Simulation summary

| Crystal | Space group | System | Method | Remark | Result |
|---|---|---|---|---|---|
| RhLiNa2H6 | No. 164 | - | LDA | - | mean high-frequency relative permittivity 3.422; zero-frequency electronic refractive index (directional average) 1.850; birefringence (ne − no) 0.014 |
| ordered Hf0.75Ti0.25Ir | No. 44 | -0.5% biaxial strain in the (100) plane | PBEsol | - | mean atomic volume 16 A^3/atom |
| TaSiC2 | No. 186 | - | r2SCAN | - | mean atomic volume 12 A^3/atom |
| Ti6AgGa | P-6m2 | - | LDA | doubtful: the average over energy may be far from the value at the Fermi level itself, and can even change the other way | D(E) averaged from about 0.2 eV below to about 0.2 eV above EF 1.508 states/eV per atom |